DFT results

With hybrid DFT (HSE06), we obtain for CuAu-ordered copper indium sulfide in P$\bar{4}$m2 a computed maximum gap around the Fermi energy of 1.163 eV and a computed E$_{LUMO}$ − E$_{HOMO}$ of 1.163 eV. Experimentally, CuInS2 (I-42d) has a band gap of 1.53 eV (bulk).
With hybrid DFT (HSE06), we obtain for substitutional Zn on the Ag site (site 1 of 4) in rhombohedral silver(I) chloride in R3m (1-in-16 replacement) a computed maximum gap around the Fermi energy of 2.357 eV and a computed E$_{LUMO}$ − E$_{HOMO}$ of 0.000 eV. In the lab, undoped AgCl (phase not stated) shows a band gap of 3.3 eV (single crystal, 4.2 K, indirect).
Calculations on substitutional S on the O site (site 3 of 7) in triclinic SrHgAs$_{2}$O$_{7}$ in P$\bar{1}$ (S doping level: 7.14%) with hybrid DFT (HSE06) yield a computed maximum gap around the Fermi energy of 2.725 eV and a computed E$_{LUMO}$ − E$_{HOMO}$ of 2.725 eV.
With DFT (PBEsol), we obtain for substitutional Ag on the Ca site in orthorhombic CaPbHf$_{2}$O$_{6}$ in Imm2 (1-in-4 replacement) a computed maximum gap around the Fermi energy of 3.148 eV and a computed E$_{LUMO}$ − E$_{HOMO}$ of 0.000 eV.